Task: estimate the r2SCAN+rVV10 result for orthorhombic BiSbO3(100) [Pnnm, orthorhombic] (terminated by Bi over Sb, from the bulk band edges).
Answer: valence band maximum below the vacuum level 5.06 eV

Task: estimate the HSE06 hybrid DFT result for Va_F in t-AlF3 (Wyckoff position 8j (0.12, 0.12, 0.09)) (remark: further charges may be stable).
Answer: E(1+/1−) - E_VBM 7.59 eV and E_CBM - E(1+/1−) 2.43 eV

Q: What does r2SCAN with HSE06 band edges give for Sn_P in chalcopyrite SnBeP2 (in the growth limit that most favours this defect)?
A: The defect formation energy of the +2 charge state for E_F at the valence band edge is 1.92 eV, the defect formation energy of the +1 charge state for E_F at the valence band edge is 1.37 eV, the defect formation energy of the 0 charge state for E_F at the valence band edge is 1.73 eV and the defect formation energy of the -1 charge state for E_F at the valence band edge is 2.64 eV.

Task: estimate the r2SCAN meta-GGA result for Sc in dilute solid solution in orthorhombic In4PdSr [Cmcm, orthorhombic] (remark: it replaces Sr; with a chemical potential of -1.53 eV for the replaced atom).
Answer: solution energy referenced to the solute's elemental chemical potential -0.50 eV

Q: What does HSE06 hybrid DFT give for monoclinic WMnSr2O6(001) [P2_1/c, monoclinic] (terminated by a half-occupied layer of Sr over O, from the bulk band edges)?
A: The CBM depth below vacuum is 0.55 eV.

Q: What does r2SCAN meta-GGA give for tetragonal Sc4GeSe3 [I4/mmm, tetragonal]?
A: The calculated bandgap energy is 0.00 eV.

Task: estimate the r2SCAN+rVV10 result for rhombohedral SbSiSe3(0001) [R-3, rhombohedral] (terminated by 3 Se over Si).
Answer: surface energy σ 0.14 J/m^2

Task: estimate the r2SCAN with HSE06 band edges result for P_Al in cubic Al3GaP4 [P-43m, cubic] (in the growth limit that most favours this defect).
Answer: formation energy with the Fermi level at midgap 1.56 eV